{"formula": "LaMoO4", "sg": "P4/nbm", "xc": "r2SCAN+U", "mean Bader basin volume (La) [Å³]": 17.7, "mean Bader basin volume (Mo) [Å³]": 11.0, "mean Bader basin volume (O) [Å³]": 13.8}
{"formula": "SrSnF6", "sg": "R-3", "xc": "r2SCAN shifted to the HSE06 gap", "onset of direct absorption at 1 per μm [eV]": 8.63, "theoretical onset above band gap [eV]": 0.51, "onset of direct absorption at 10 per μm [eV]": 8.88, "direct absorption at 589 nm [per μm]": 0.00, "efficiency of an ideal solar cell 0.5 μm thick by direct absorption [%]": 0.0}